Calculated properties

When tetragonal Mo₂Si (space group I4/mcm) is calculated with PBEsol with the coupling to phonons, the electronic specific heat coefficient γ is 9.03 mJ/(mol K²). When orthorhombic AgMg₂InS₄ (space group Pmn2₁) is calculated with hybrid DFT (HSE06), the formation energy per atom is -1.07 eV per atom. When monoclinic Ag₂GaBO₄ (space group Pc) is calculated with r²SCAN+rVV10, the calculated E_g is 1.05 eV. When monoclinic Mo₂As₃ (space group C2/m) is calculated with DFT (r2SCAN), the bulk modulus B_0 is 124 GPa. When α-NaMnO₂ is calculated with DFT (r2SCAN), the net magnetization is 0.00 μ_B/atom. We ran rev-vdW-DF2 on Tl2SeS (space group Fmmm) and found that its calculated E_g is 0.00 eV. When tetragonal KAg₂AsO₄ (space group I-42m) is calculated with DFT (r2SCAN), the crystal density is 5.34 g/cc, the formation energy ΔE_cp relative to the most competing phases is -12 meV/atom and the cohesive energy is 3.73 eV per atom. When Ca2PtAg (space group P21/m) is calculated with G₀W₀@r²SCAN, the inelastic lifetime τ of 2 eV electrons in the G0W0 approximation is 5.1 fs, the single-shot GW inelastic MFP of excited electrons at 2 eV is 1.7 nm, the single-shot GW inelastic MFP of excited electrons at 5 eV is 0.4 nm, the G0W0 quasiparticle lifetime of holes 2 eV below the Fermi level is 9.8 fs and the hole IMFP at 2 eV (G0W0) is 1.9 nm. When Ga2BP3O12 (space group P63/m) is calculated with r²SCANh, the calculated minimum vertical gap between the valence and conduction bands is 6.96 eV, the crystal density is 3.62 g/cc and the formation energy ΔE_cp relative to the most competing phases is 17 meV/atom. We ran DFT (r2SCAN) on hexagonal Ca₂PtGe₃ (space group P6/mmm) and found that its crystal density is 6.25 g/cc, its formation energy ΔE_cp relative to the most competing phases is -36 meV/atom, its cohesive energy is 4.40 eV per atom and its DOS at E_F is 0.23 per eV per atom. When hexagonal Lu₂NS (space group P6₃/mmc) is calculated with isotropic Eliashberg theory in r²SCAN, the T_c (iso. Eliashberg, r2SCAN) is 2.5 K. We ran r²SCANh on monoclinic HfSnO₄ (space group P2/c) and found that its optical dielectric constant is 4.04, its min. optical phonon freq. (Γ point) is 119 cm⁻¹ and its top of the phonon spectrum at Γ with the LO–TO correction applied is 775 cm⁻¹.